DFT results

| formula | space group | system | theory | remark | magnetic moment [μB per atom] |
|---|---|---|---|---|---|
| Ti<sub>3</sub>CrMo<sub>2</sub>N<sub>6</sub> | #174 | ε<sub>biax</sub> = -1.5% in the (0001) plane | RPBE | - | 0.0 |
| Fe2Co4InAl | R-3m | +1.2% biaxial strain in the (0001) plane | GGA-PBE | - | 1.3 |
| MnPtNi<sub>6</sub> | #123 | external pressure of 10 GPa | LDA | - | 0.8 |
| Ti<sub>2</sub>TaCo<sub>6</sub>Al<sub>3</sub> | #25 | ε<sub>biax</sub> = +1% in the (001) plane | r²SCAN | doubtful | 0.3 |
| VCuBr<sub>2</sub>F | #10 | - | HSE03 | - | 0.6 |
| LiMn2InTe4 | I-42m | - | rSCAN | - | 0.0 |
| Gd<sub>2</sub>Ag<sub>5</sub>Al<sub>5</sub> | #47 | - | PBE+U | - | 0.0 |
| MnFe2Co | Imm2 | - | r²SCAN | - | 2.6 |
| NbNiAl<sub>2</sub> | #119 | in the NbRuAl<sub>2</sub> lattice | GGA-PBE | - | 0.0 |
| MnSnNBi | #156 | - | RPBE | not the ground state | 1.0 |
| β-chromium phosphate | - | ε<sub>biax</sub> = -3% in the (001) plane | PBE0 | not the ground state | 0.5 |
| SrMn<sub>2</sub>As<sub>2</sub> | #164 | FM spin arrangement | HSE03 | - | 1.8 |